Calculated properties

1. Bi₂Sb₄Se₉ (P1̄, #2): MACE-MPA-0+D3(BJ) (machine-learned potential) formation energy from the elements -0.36 eV atom⁻¹
2. MoCo₄Pt (F4̄3m, #216), (001) in-plane biaxial strain of +1%: PBEsol+DMFT highest long-lived on-site d-electron moment in the paramagnetic (PM) phase 0.502 Bohr magnetons, maximum instantaneous local moment of a d shell 1.800 Bohr magnetons, quasiparticle mass enhancement 1.701
3. TiNbCo2Si4 (P-4m2): HSE (remark: doubtful: the average over energy may be far from the value at the Fermi level itself, and can even change the other way) DOS near E_F (about ±0.2 eV) 0.449 states/eV per atom
4. AgCuCoSn (Pmmm), +4.5% shear strain between [010] and [100]: GGA-PBEsol (remark: without LO-TO splitting) ω_max(Γ) 232 cm^-1